{"formula": "face-centered cubic Al", "case": "(111)-oriented surface, 16.2 Å film", "xc": "PBEsol", "mean nearest-neighbour (NN) spacing [Å]": 2.842, "film thickness t from the outermost nuclear positions [Å]": 14.03, "closest atom–atom distance [Å]": 2.842}
{"formula": "beta-Y2Si2O7", "sg": "C2/m", "xc": "PBEsol", "Si–neighbour distance averaged over the 4 closest atoms [Å]": 1.638}
{"formula": "PdNiGeSi", "sg": "Pmm2", "case": "(110)-oriented surface, 7.0 Å film", "xc": "r²SCAN", "density of states N(E) averaged over approximately EF ± 0.2 eV [states/eV per atom]": 0.343}
{"formula": "In2GaP3", "sg": "P3m1", "xc": "r²SCAN", "lattice parameter along the a axis [Å]": 4.068, "unit-cell edge length c [Å]": 10.00}
{"formula": "ordered Si1.5Ge0.5C", "sg": "I-4m2", "xc": "r²SCAN", "density of states N(E) averaged over approximately EF ± 0.2 eV [states/eV per atom]": 0.186}
{"formula": "HfSnGe2O8", "sg": "C222", "xc": "PBE", "remark": "doubtful", "orientationally averaged effective hole mass (harmonic average) [mₑ]": 3.287}
{"formula": "ordered In0.25Ga0.75Te", "sg": "I-42m", "xc": "MACE-MPA-0 (machine-learned potential)", "formation energy [eV atom⁻¹]": -0.26}
{"formula": "4H-ZnS", "case": "(11-20)-oriented surface, 7.6 Å film", "xc": "PBEsol", "surface energy γ [J/m²]": 0.50}